When GeHPO3·H2O (P1, no. 1) is calculated with DD-r²SCANH with spin-orbit coupling, the computed E_gap is 7.23 eV. We ran HSE on Mg3LaN3 (P6_3/m, no. 176) and found that its computed min. direct gap is 2.11 eV, its density is 3.85 g/cm³ and its decomposition energy ΔE_d (compound minus competing phases) is 134 meV/atom. We ran HSE06+D3 on Zn4Se2I3Br (C2) and found that its computed E_gap is 3.08 eV. When PdGaAl (Pnma) is calculated with r²SCAN, the density is 6.56 g/cm³, the decomposition energy ΔE_d (compound minus competing phases) is 77 meV/atom, the atomization energy per atom is 4.05 eV per atom and the total density of states (TDOS) at E_F is 0.37 per eV per atom.